Simulation summary

CCSD(T)//ωB97X-D3(BJ) predicts that the gas-phase dissociative electron attachment e⁻ + MgH(iPr) → Mg(iPr)⁻ + H (remark: not checked against measurements) has a thermochemical onset at 0 K of 1.93 eV.